Calculated properties

wurtzite indium arsenide by GFN1-xTB (tight binding) -> lowest optical phonon frequency at Γ (imaginary shown as negative) 15.00 cm^-1
monoclinic Li8SrMgB4O12 (P2/m) by MACE-MPA-0 (machine-learned potential) -> lowest optical phonon frequency at Γ (imaginary shown as negative) 81.57 cm^-1
hexagonal niobium arsenide (P-6m2) by GGA-PBEsol -> lowest optical phonon frequency at Γ (imaginary shown as negative) 264.3 cm^-1
rhombohedral alumina (R3m) by GGA-PBEsol -> lowest optical phonon frequency at Γ (imaginary shown as negative) 225.7 cm^-1, mean electronic dielectric constant ε∞ 3.293, directionally averaged long-wavelength refractive index 1.815, double refraction (ne − no) -0.037; vs measured: Al2O3 (corundum, R-3c): size of the birefringence 0.008 (single crystal, visible); Al2O3 (phase not stated): electronic permittivity 3.1 (from n squared), refractive index 1.77 (approximate)